When a Nb-for-Pa substitution (NbPa) in fluorite PaO2 (1 in 8) is calculated with LDA+U, the near-Fermi-level density of states (DOS, window half-width ≈ 0.4 eV) is 1.056 states/eV per atom.

We ran PBEsol+DMFT on KNaTc2Cl12 (R-3m) and found that its theoretical band gap E_g is 0.00 eV.

We ran r2SCAN meta-GGA on Ag2SeS3 (Cc) and found that its volume is 22.4 Å^3/atom.

We ran HSE06 hybrid DFT on a Sr-for-Cd substitution (SrCd) in CdCN2 (R-3m) (1 in 13) and found that its theoretical widest band gap in the vicinity of the Fermi level is 3.691 eV and its theoretical HOMO-LUMO gap is 3.691 eV.